DFT results

Formula; Symmetry; Case; Method; Remark; Result
tetragonal Pd₂MgCu₃; P4/mmm; -; DFT (PBEsol); -; density of states within about 0.2 eV of the Fermi level 0.331 states/eV per atom
rhombohedral ordered MgS₀.₂Se₀.₂Te₀.₆; R3m; uniaxial strain ε = +1.6% along [0001]; DFT (PBEsol); without LO-TO splitting; highest zone-center phonon frequency 359 cm⁻¹
orthorhombic ordered Ta₀.₄Nb₀.₆; Fmmm; -; MACE-MPA-0 (machine-learned potential); without LO-TO splitting; highest zone-center phonon frequency 172 cm⁻¹
PdNiSi; P42/mmc; -; r2SCAN meta-GGA; without LO-TO splitting; highest zone-center phonon frequency 402 cm⁻¹
monoclinic GaAlSe₃; Cc; -; r2SCAN meta-GGA; -; "hole mass (harmonic mean over directions) 1.070 m_e; shear modulus (Hill average) 22.86 GPa; Young's modulus (Hill average) 55.84 GPa; highest zone-centre vibration of the computed cell 412.4 cm⁻¹; Poisson's ratio (Hill average) 0.221; longitudinal speed of sound in a polycrystal 3.825 km/s"
trigonal SrMg₂H₆; P3̄1m; -; HSE06 hybrid DFT; without LO-TO splitting; highest zone-center phonon frequency 1344 cm⁻¹
trigonal InAl₅As₃P₃; P3m1; (0001) in-plane biaxial strain of -3%; HSE06 hybrid DFT; -; "lattice constant a 3.870 Å; lattice constant c 19.92 Å; density 3.647 g/cm³; mean distance to the nearest neighbour 2.393 Å; shortest distance from P to its first shell of neighbours 2.366 Å; longest distance from P to its first shell of neighbours 2.371 Å"
K2RuO2F; P-3m1; -; r2SCAN meta-GGA; -; "density of states within about 0.2 eV of the Fermi level 0.452 states/eV per atom; spin polarisation near the Fermi level -97.19 %; largest spin moment on one atom 0.667 μB"
tetragonal Rb₂CaMgSb₂; P4̄m2; -; PET-OMAD-S (machine-learned potential); -; formation energy -0.70 eV per atom
MoSi2-type Ti2Pd; I4/mmm; -2.25% uniaxial strain along [100]; r2SCAN meta-GGA; -; "density of states within about 0.2 eV of the Fermi level 0.622 states/eV per atom; mean Fermi velocity 4.226 10⁵ m/s; energy relative to the unstrained cell 4.074 meV/atom; uniaxial stress, positive in tension -3.487 GPa"
triclinic ordered AgIn₀.₅Ga₀.₅S₀.₅Se₁.₅; P1; -; optPBE-vdW; -; volume 26.6 Å³ per atom
MgCd3S2Te2; Amm2; -; r2SCAN meta-GGA; -; mean electron effective mass 0.15 electron masses
tetragonal AgCd₂InO₄; I4̄2m; lattice parameters set to AgZn₂InO₄ values; HSE06 hybrid DFT; -; computed smallest direct gap 0.551 eV
BeZn3Te4; R3m; -; PBE0-1/3; -; computed band gap 3.77 eV
tetragonal FrRb₂TaO₄; I4̄2m; -; HSE06 hybrid DFT; -; volume 24.4 Å³ per atom
hexagonal BaPd₃Au₂; P6/mmm; -; DFT (PBEsol); without LO-TO splitting; highest zone-center phonon frequency 207 cm⁻¹
Mg2AsN3; Cmc21; -; PET-MAD-S 1.6 (machine-learned potential); -; formation energy -0.68 eV per atom
rhombohedral MgBi₂HfO₆; R3; +4.5% shear deformation between [112̄0] and [0001]; HSE06+BSE; -; refractive index at 589 nm with excitons 2.494
monoclinic Ta₅Ru; C2/m; uniaxial strain ε = -3% along [010]; r2SCAN meta-GGA; -; "longest distance from Ta to its first shell of neighbours 3.354 Å; mean transverse strain 1.139 %"
TiMo2RuN4; P-3m1; -; DFT (PBEsol); -; formation energy -0.62 eV per atom
monoclinic PbGe₃O₈; P2/m; -; DFT (PBEsol); -; formation energy -1.45 eV per atom
tetragonal ordered Cd₀.₅Mg₀.₅S₀.₅Se₀.₅; P4̄m2; -; r2SCAN meta-GGA; -; mean electron effective mass 0.20 electron masses
Ti4CN2; I4/mmm; -; optB86b-vdW; -; density of states within about 0.2 eV of the Fermi level 0.620 states/eV per atom
orthorhombic ordered Mg₀.₄Zn₀.₆Se₀.₈Te₀.₂; Imm2; -; SevenNet-0 (machine-learned potential); -; "shear modulus (Hill average) 17.11 GPa; Young's modulus (Hill average) 45.93 GPa; Poisson's ratio (Hill average) 0.342; longitudinal speed of sound in a polycrystal 4.037 km/s; transverse speed of sound in a polycrystal 1.979 km/s; elastic Debye temperature 222.9 K"
monoclinic TiHf₂S₂Se₄; C2; -; HSE06 hybrid DFT; -; mean electron effective mass 0.55 electron masses
B19 WIr; Pmma; (001) in-plane biaxial strain of +1.6%; DFT-LDA; -; computed band gap 0.00 eV
tetragonal V₂Co; I4/mcm; -; r2SCAN meta-GGA; without LO-TO splitting; highest zone-center phonon frequency 379 cm⁻¹
rhombohedral Ba₂MgRh; R3m; -; r2SCAN meta-GGA; -; "density 4.143 g/cm³; mean distance to the nearest neighbour 3.047 Å; lattice constant a 4.611 Å; lattice constant c 26.24 Å; mean distance from the Rh site to its 3 nearest neighbours 2.662 Å"
Pt2Cd2SSe3; R3m; -; r2SCAN meta-GGA; -; volume 19.8 Å³ per atom
orthorhombic PbSi₄C; Imm2; uniaxial strain ε = -1.2% along [010]; r2SCAN meta-GGA; "doubtful: the k-mesh, or the interpolation on it, may be too coarse; without LO-TO splitting"; highest zone-center phonon frequency 621 cm⁻¹
tetragonal LaLuNb₂O₈; I4̄; -; DD-RSH-CAM; -; computed band gap 6.97 eV
Al5InAs6; P-31m; -1% uniaxial strain along [1-100]; PET-OMat-S (machine-learned potential); -; volume 19.6 Å³ per atom